- the reaction Al(CH3CH(CH2)CH3)3I* + ZrI3* → Al(CH3CH(CH2)CH3)2I* + Zr(CH3CH(CH2)CH3)I3* on Al-terminated D023-ZrAl3(110): optB88-vdW//rev-vdW-DF2 (remark: the same calculation in rev-vdW-DF2 missed its lab check; an adsorbate has partly split) activation barrier from the separately adsorbed reactants 1.18 eV
- non-crystalline In–Ga–Zn oxide with [In]:[Ga]:[Zn] = 2:3:1, Ga atom (neighbours O at 1.80, 1.89 and 1.89 Å; nearest metal In at 2.85 Å; 2.37 Å from the defect) with the most spin in its sphere at an O vacancy holding one H (charge 0; as H on metal; the missing O was bonded to 2 In, 1 Ga and 1 Zn; nearest metals In at 2.0 Å, Zn at 2.2 Å, Ga at 2.4 Å, In at 2.9 Å and Ga at 3.5 Å): HSE06 on r2SCAN geometries (remark: not checked against measurements; a learned potential made the glass; it may ionize in a larger cell; this method's Ga and In couplings were 30 to 70% too small in two measured radicals; the isotropic part lacks core polarization; this form is never the stable one in HSE06) isotropic ⁶⁹Ga hyperfine coupling 1567 MHz, principal ⁶⁹Ga hyperfine value (smallest in size) 1494 MHz, principal ⁶⁹Ga hyperfine value (middle in size) 1497 MHz, principal ⁶⁹Ga hyperfine value (largest in size) 1710 MHz
- cubic yttrium(III) oxide (space group Ia3̄, cubic), vanadium dopant on an yttrium site, yttrium site having 6 oxygen neighbours, mean distance 2.28 Å, excess of spin-up over spin-down worth 2 μB at charge 0 and 3 μB at charge -1: HISS (remark: the host also self-traps holes; such values missed their lab check) vertical emission energy if radiative (hole capture at charge -1) 3.11 eV, vertical photoionization energy (hole release from charge 0) 5.92 eV
- alpha-Al2O3 (space group R-3c), interstitial Ta, charge +2, spin 1/2, about Ci symmetry, nucleus: Ta with 6 O at 2.08 to 2.11 Å and 2 Al at 2.33 Å, part of the defect and with the most spin: DD-PBE0 on HSE06 geometries (remark: this charge is never the stable one) net spin on the atom (in its Voronoi cell) 0.685 electrons
- zircon (ZrSiO₄), lead dopant on a zirconium site: DD-RSH-CAM (remark: spin-orbit coupling matters here, and is left out) transition level above valence band (0/-2) 4.43 eV, transition level below conduction band (0/-2) 3.56 eV
- the reaction Sc(cyclo[CCHCHCHCH])(Cp)* → Sc(Cp)* + cyclo[CCHCHCHCH]* on Sc/Si-terminated ScSi(010) (axes c < a < b): r2SCAN+rVV10//rev-vdW-DF2 (remark: the same calculation in rev-vdW-DF2 missed its lab check; a much lower path may exist; no saddle, and the path may rise further) energy of the proposed path's top above the adsorbed reactant 2.47 eV
- rhombohedral barium titanium oxide (space group R3m, rhombohedral), scandium dopant on a titanium site: DD-RSH-CAM (remark: this method missed its lab check) highest stable charge 1 e, lowest stable charge -1 e
- adsorbate-free Mo (110) facet, S atom (bonded to 4 Mo of the surface) of reacted SO2 (split into 2 × O (on Mo) and S (on Mo)), surface concentration Γ = 0.89 nm⁻²: RPBE ΔSCF on r2SCAN+rVV10 geometries (remark: other products may be lower) core-level S 2p3/2 binding energy (from the Fermi level, calibrated to one measured line) 161.62 eV
- slab of Ge(110) whose top-layer atoms are each capped with one F, etch step (*Ge)GeF3 + H2O(g) → *GeH + GeF3(OH)(g) (H2O breaking the last Ge-Ge back bond; once the site has reacted with 2 F2), 1.36 nm² slab model: RPBE//r2SCAN+rVV10 (remark: not checked against measurements; may include the relief of strain in an etched pit; other bonds change too) reaction energy (from the separated reactants to the separated products) -1.32 eV, reaction energy (from the separated reactants to the adsorbed products, before desorption) -0.76 eV, desorption energy of the gaseous product -0.56 eV
- CH₄/GaN(101̄0)-(OH,H) with one OH on every top Ga and one H on every top N, associative (non-dissociative) adsorption at 1.01 nm⁻²: r2SCAN+rVV10 (remark: not checked against measurements) adsorption energy (negative if bound) -0.20 eV
- rutile SnO₂(110) after surface fluorination to a terminal F coverage of 4.7/nm² and a bridging F coverage of 4.7/nm², etch step *SnF + *O + HF(g) + H2O(g) → *SnF-F + *O-H + H2O(g), where F is shared with Sn and Sn (HF splitting its H-F bond over SnF and O, with H2O as the proton's relay), A = 1.29 nm² per surface cell: RPBE//r2SCAN+rVV10 (remark: not checked against measurements; a barrierless path may exist; a higher saddle may lie on the way; sensitive to the slab's thickness; the products lie above the transition state; the saddle covers only a later part of the step) activation barrier (from the start of the path) 0.28 eV, transition-state energy (relative to the separated reactants) 0.05 eV
- ordered Hf₀.₅Zr₀.₅O₂ (space group Pc, monoclinic), complex of a titanium dopant on a hafnium site and a nitrogen dopant on an oxygen site, polar o-phase, alternating Hf/Zr (001) layers, q = +1, 3-coordinate O site, defect point group C1: r2SCAN bond length N-O (at the defect) 1.504 Å, net spin moment 0 μB